Computed values

GGA-PBEsol run on CdZn₅O₆ [Pm, no. 6], Y at the Zn position (site 4 of 5), 1 in 10 finished: substitution energy = -3.65 eV